First-principles data

When Ca2SbBr (space group R-3m) is calculated with r2SCAN+rVV10, the lowest zone-centre optical mode frequency is 56 cm⁻¹ and the ω_max(Γ) with LO–TO splitting is 231 cm⁻¹. When zinc-blende ZnSe is calculated with r2SCAN+rVV10, the lowest zone-centre optical mode frequency is 209 cm⁻¹, the ω_max(Γ) with LO–TO splitting is 252 cm⁻¹ and the reciprocal effective permittivity for polarons (1/ε∞ − 1/ε0) is 0.0489.